Compound, System, Theory, Remark, Thermodynamic transition level ε(+2/+1) relative to the 4H-SiC valence band maximum [eV]
Si_C near the SiO2/4H-SiC polar-face interfaces (model 3), "3.0 Å into the 4H-SiC from interface 2, the C face, (000-1), of 4H-SiC against SiO2, at a site bonded to 4 Si", HISS, one site in one model; one charge is only metastable; the same calculation in HSE06 missed its lab check, -0.10